Computed values

HSE06 run on Pb2CdSe3 in P-3m1, (10-10) facet, 7.3 Å film finished: mean nearest-neighbour (NN) spacing = 2.759 Å, distance between the top and bottom atomic planes of the slab = 5.867 Å, shortest interatomic distance d_min = 2.623 Å
r²SCAN+D3(BJ)-ATM run on copper(I) dicyanamide in Cmcm (remark: doubtful: it includes the strain energy of another functional's geometry) finished: E_form = 0.29 eV atom⁻¹
PBEsol+D3(BJ) run on Be3ZnTe4 in P-43m, S at the Te position, 1 in 32 finished: computed widest DOS gap near the Fermi level E_F = 1.828 eV, computed energy separation between the highest filled and lowest empty states = 1.828 eV
PET-OMAD-S (machine-learned potential) run on Rh3In in Pmmn finished: average volume per atom = 14.9 A^3/atom